Simulation summary

PtAgF4 (C2/m); PBEsol; volume 15.1 Å³ per atom
VRuCoPd (Pmmm); PBEsol; formation energy -0.12 eV per atom
CoIr2In3 (P-3m1); r2SCAN (remark: doubtful); shear modulus (Hill average) 48.84 GPa; Young's modulus (Hill average) 133.4 GPa; elastic constant C11 259.4 GPa; elastic constant C12 129.0 GPa; elastic constant C13 109.4 GPa; elastic constant C33 271.3 GPa
ordered CdSe0.5Te0.5 (R3m), on the lattice of Hg2SeTe; Stillinger-Weber (force field); elastic constant C44 22.32 GPa; Poisson's ratio (Hill average) 0.280; longitudinal speed of sound in a polycrystal 3.695 km/s; transverse speed of sound in a polycrystal 2.041 km/s; elastic Debye temperature 215.9 K
Pb3SnSe3Te (Amm2), -3% biaxial strain in the (001) plane; LDA; volume 27.0 Å³ per atom
YCuPb (P63/mmc); HSE06; calculated band gap 0.00 eV
RbIrBiO6 (P312); OFR2; net magnetic moment 0.13 μB per atom
Au2Cu3NiGa2 (Amm2); HSE12+SOC; volume 13.9 Å³ per atom